Simulation summary

## Al₂MnCaO₆ (P2₁/c, No. 14)
r2SCAN+U+rVV10 results
remark: the magnetic order is undecided
largest atomic magnetic moment: 2.61 Bohr magnetons
spontaneous magnetization: 0.00 T
energy of the lowest non-ferromagnetic order relative to the ferromagnetic state: -1 meV per magnetic atom

## W₄Ni₃Cu₆S₂₀ (C2, No. 5)
r2SCAN+rVV10 results
remark: the magnetic order is undecided
net magnetic moment μ: 0.06 μB per atom

## Mn₂CoBiO₆ (P2₁/m, No. 11)
r2SCAN+U+rVV10 results
crystallographic density Dx: 7.20 g/cm3
decomposition energy ΔEd (compound minus competing phases): 34 meV/atom

## Nb₄TiS₈ (P6₃/mmc, No. 194)
r2SCAN meta-GGA results
net magnetic moment μ: 0.01 μB per atom